{"compound": "SnSSe", "space_group": "Cm", "system": "+1.6% biaxial strain in the (001) plane, other dimensions held", "method": "PET-OMat-S+D3(BJ) (machine-learned potential)", "energy relative to the unstrained cell [meV/atom]": 5.490, "mean in-plane stress, positive in tension [GPa]": 2.157}
{"compound": "ordered Ga₀.₇₅Al₀.₂₅N", "space_group": "P3m1, no. 156", "system": "(10-10) plane strained biaxially by -0.5%", "method": "BLYP+D3", "remark": "doubtful: it includes the strain energy of another functional's geometry", "energy relative to the unstrained cell [meV/atom]": 4.337}
{"compound": "MgZn3O4", "space_group": "P3m1", "system": "-2.4% biaxial strain in the (0001) plane", "method": "PBEsol", "energy relative to the unstrained cell [meV/atom]": 9.703, "mean in-plane stress, positive in tension [GPa]": -5.373}
{"compound": "ordered W₀.₇₅Mo₀.₂₅O₃", "space_group": "P4mm, no. 99", "system": "(001) plane strained biaxially by -1%", "method": "PBEsol", "remark": "doubtful", "energy relative to the unstrained cell [meV/atom]": 4.125}
{"compound": "BaSrZr₂O₆", "space_group": "Cmcm, no. 63", "system": "(001) plane strained biaxially by +1.6%", "method": "r2SCAN", "energy relative to the unstrained cell [meV/atom]": 6.971, "mean in-plane stress, positive in tension [GPa]": 5.060}
{"compound": "TaW₆", "space_group": "Fmmm, no. 69", "system": "(010) plane strained biaxially by -2%", "method": "GFN1-xTB (tight binding)", "energy relative to the unstrained cell [meV/atom]": 30.04, "mean in-plane stress, positive in tension [GPa]": -14.89}
{"compound": "wurtzite aluminum phosphide", "system": "under uniaxial strain of -2% in the [1-100] direction", "method": "PBEsol", "energy relative to the unstrained cell [meV/atom]": 3.133, "uniaxial stress, positive in tension [GPa]": -2.428}
{"compound": "SrLaGaO4", "space_group": "I4mm", "system": "-1% uniaxial strain along [110]", "method": "PBEsol", "energy relative to the unstrained cell [meV/atom]": 0.834, "uniaxial stress, positive in tension [GPa]": -1.893}
{"compound": "SbI₃Cl₈", "space_group": "P-1, no. 2", "system": "under uniaxial strain of +0.5% in the [100] direction", "method": "MACE-MPA-0+D3(BJ) (machine-learned potential)", "energy relative to the unstrained cell [meV/atom]": 0.035, "uniaxial stress, positive in tension [GPa]": 0.071}
{"compound": "HfO2", "system": "sheet, +1.2% biaxial strain in its plane", "method": "PBE", "energy relative to the unstrained cell [meV/atom]": 5.103, "mean in-plane stress, positive in tension [N/m]": 2.353}
{"compound": "ordered Si₀.₅Ge₀.₅", "space_group": "Ama2, no. 40", "system": "+1.5% shear, axes [001] and [010]", "method": "MACE-MPA-0 (machine-learned potential)", "energy relative to the unstrained cell [meV/atom]": 0.885, "shear stress [GPa]": 0.870}
{"compound": "MgCuP", "space_group": "Pnma, no. 62", "system": "+1.8% shear, axes [001] and [010]", "method": "PBE", "energy relative to the unstrained cell [meV/atom]": 0.725, "shear stress [GPa]": 0.864}
{"compound": "GeSiCSn", "space_group": "Pmn21", "system": "+1% uniaxial strain along [001]", "method": "LDA", "energy relative to the unstrained cell [meV/atom]": 0.759, "uniaxial stress, positive in tension [GPa]": 1.399}
{"compound": "monoclinic potassium chromium trifluoride", "system": "(001) biaxial strain, ε∥ = -2.4%, ε⊥ = 0", "method": "PET-OMat-S (machine-learned potential)", "energy relative to the unstrained cell [meV/atom]": 7.695, "mean in-plane stress, positive in tension [GPa]": -3.564}
{"compound": "CoNi₄Al₅", "space_group": "P4/mmm, no. 123", "system": "under uniaxial strain of +1% in the [100] direction", "method": "EAM (force field)", "energy relative to the unstrained cell [meV/atom]": 0.334, "uniaxial stress, positive in tension [GPa]": 0.932}
{"compound": "layered perovskite KLaTiO₄", "system": "(001) plane strained biaxially by +1%", "method": "PBEsol", "energy relative to the unstrained cell [meV/atom]": 1.337, "mean in-plane stress, positive in tension [GPa]": 1.665}